With r²SCAN, we obtain for MgZnO2 in I4_1/amd (P = 2.5 GPa) a cell volume per atom of 9.4 A^3/atom.

With r²SCAN, we obtain for ScPt2Ag in I4/mmm a cell volume per atom of 16.5 A^3/atom.

Calculations on Hf2CSb in P6_3/mmc with OFR2 yield a cell volume per atom of 17.1 A^3/atom.

Calculations on NiAl3 in Cmcm with mBEEF (remark: doubtful: it relaxed to a cell whose proportions differ from the given one's by over 8%) yield a cell volume per atom of 14.2 A^3/atom.

With PET-MAD-S 1.6 (machine-learned potential), we obtain for Sn5SSe4 in C2/m a cell volume per atom of 26.9 A^3/atom.

With r²SCAN, we obtain for BaSrPd2Ge6 in Amm2 a cell volume per atom of 21.2 A^3/atom.

With PET-OMat-S (machine-learned potential), we obtain for W3Nb2MoRu3Ni3 in P-1 a cell volume per atom of 14.5 A^3/atom.

With HSE, we obtain for WNbC in P-3m1 a cell volume per atom of 13.1 A^3/atom.

Calculations on MgRuAs in P4/nmm with HSEsol yield a cell volume per atom of 16.5 A^3/atom.

Calculations on WAl in Fd-3m with EAM (force field) yield a cell volume per atom of 17.3 A^3/atom.

Calculations on Ca2AuAg in P4/mmm with r²SCAN yield a cell volume per atom of 24.2 A^3/atom.

Calculations on Mg2SnZn2Te5 in Imm2 with r²SCAN yield a cell volume per atom of 33.7 A^3/atom.